tantalum disilicide (P6₂22, hexagonal), Be diffusion via vacancies, occupying the Si lattice site, associated with a missing Si atom | r2SCAN meta-GGA | μ(Be) at the transition state: 0 μB | V_rel (saddle point): -1.9 Å³ | shortest Be-Si interatomic distance at the saddle point: 2.45 angstrom | shortest Be-Ta interatomic distance at the saddle point: 2.58 angstrom